amorphous HfO2 with 6.7 OH per nm², reaction O-H* + HfCp(OMe)3 → O-Hf(OMe)3* + CpH (HfCp(OMe)3 = (cyclopentadienyl)trimethoxohafnium) at a full inhibitor layer of butanethiol (bound by BuSH + OH* → C4H9S* + H2O; 3.3 per nm²), less one molecule per cell,, 1.19 nm² cell, gas at 10 Pa; transition-state theory on HSE06-D3(BJ)//r2SCAN+rVV10 (remark: not checked against measurements; one patch of a glass that a learned potential made; with estimated vibrations); common logarithm of the net per-site reaction rate in s⁻¹ at 150 °C, competition from other reactions ignored: -5.6; common logarithm of the net per-site reaction rate in s⁻¹ at 250 °C, competition from other reactions ignored: -5.5; common logarithm of the net per-site reaction rate in s⁻¹ at 350 °C, competition from other reactions ignored: -5.7